{"formula": "vanadium dioxyfluoride", "sg": "Cc", "xc": "r2SCAN meta-GGA", "formation energy [eV/atom]": -2.64}
{"formula": "AlGa2Ru2", "sg": "I4/mmm", "xc": "r2SCAN meta-GGA", "formation energy [eV/atom]": -0.49}
{"formula": "Ca3GeS4", "sg": "Fmm2", "xc": "r2SCAN meta-GGA", "formation energy [eV/atom]": -1.89}
{"formula": "AlLa4Te3", "sg": "I4/mmm", "xc": "r2SCAN meta-GGA", "formation energy [eV/atom]": -1.48}
{"formula": "KLaTeO5", "sg": "Pnma", "xc": "r2SCAN meta-GGA", "formation energy [eV/atom]": -2.07}
{"formula": "Mo6LaLiSe6S2", "sg": "P1", "xc": "r2SCAN+rVV10", "formation energy [eV/atom]": -0.99}
{"formula": "MgAg3Na2Te4", "sg": "P-3m1", "xc": "r2SCAN meta-GGA", "formation energy [eV/atom]": -0.60}
{"formula": "Nb4Na11O16", "sg": "C2/m", "xc": "r2SCAN meta-GGA", "formation energy [eV/atom]": -2.37}
{"formula": "AcY9N10", "sg": "P4/nmm", "xc": "r2SCAN meta-GGA", "formation energy [eV/atom]": -1.86}
{"formula": "Sn5Mg3O13", "sg": "P-1", "xc": "BEEF-vdW", "formation energy [eV/atom]": -1.92}
{"formula": "hafnium silicon selenide", "sg": "I4/mmm", "xc": "r2SCAN+rVV10", "formation energy [eV/atom]": -1.08}
{"formula": "Te6S3O20", "sg": "Pm", "xc": "r2SCAN+D4", "formation energy [eV/atom]": -1.20}